DFT results

Compound, Space group, Theory, Remark, Result
Cs3CeSc2S6, C2/m, r²SCAN+rVV10 shifted to the HSE06 gap, -, "RI (λ = 589 nm, ⊥ ab plane) 2.10; n (E ∥ a, λ = 589 nm) 2.18; index of refraction along b at a wavelength of 589 nm 2.19"
MgSnVCl6, P-31c, r²SCAN+U, -, magnitude of the V spin magnetic moment with spin-orbit coupling 2.49 μ_B
KBiHgBr6, P312, HSE06, -, computed smallest direct gap 3.62 eV; computed SOC-corrected band gap 3.06 eV; computed direct band gap with SOC 3.08 eV
sodium iron niobium selenide NaFeNbSe3, #11, HSE06, -, computed smallest direct gap 0.93 eV
Pd2Pt2P, Ccc2, r2SCAN, -, Bader volume averaged over Pd sites 14.7 Å^3; Bader volume averaged over Pt sites 16.8 Å^3; Bader volume averaged over P sites 11.0 Å^3
BaGd2ZnO5, Pnma, r2SCAN, -, separation of the two highest valence bands in the VBM spin channel 0.00 eV
barium silver vanadium sulfide BaAg2VS4, #23, r2SCAN, -, magnetic moment on the vanadium atom 0.96 μ_B; magnetic moment on the sulfur atom -0.03 μ_B
intermetallic NiCu2Al6, #71, r2SCAN, "metallic, and in good metals electrons carry most of the heat", bulk-to-shear modulus ratio 1.85; longitudinal wave speed cL 6.79 km s⁻¹; S-wave velocity VS 3.80 km s⁻¹; average acoustic velocity 4.23 km s⁻¹; Debye temperature (ΘD) 506 K; κ_min 1.3 W/(m K)
LaRuPN, #129, r2SCAN, -, dNN(P–N) 1.70 Å; dNN(Ru–P) 2.32 Å; dNN(La–N) 2.46 Å
intermetallic Sr4Pt3Ga, #25, r2SCAN, -, C11 67.0 GPa; C12 33.5 GPa; C13 33.4 GPa; C22 80.0 GPa; C23 36.2 GPa; C33 68.0 GPa
calcium rhodium boride Ca7Rh20B14, #69, r2SCAN, -, real part of the relative permittivity at 633 nm 1.7; imaginary part of the relative permittivity at 633 nm 18
lead palladium protactinium selenide PbPdPaSe3, #11, r²SCAN+rVV10, -, dNN(Pd–Se) 2.53 Å; dNN(Pa–Se) 2.80 Å; dNN(Pb–Se) 2.98 Å